Computed values

Within PBEsol, CuEuSF (P4/nmm) is found to have a net moment of 1.7 μB/atom.
the Mo-Co compound MoCo$_{5}$ (Cmmm) (at the lattice parameters of FeCo$_{5}$) was studied in HISS, where its net moment equals 1.5 μB/atom.
Within AM05+SOC, Mn3Ga (Pm-3m) is found to have a net moment of 2.2 μB/atom. Measurements on Mn3Ga (D0_22, I4/mmm) find a saturation moment per atom of 0.1 μB.
Within optB86b-vdW, Sn$_{2}$Re$_{2}$S$_{7}$Se (P3m1) is found to have a net moment of 0.1 μB/atom.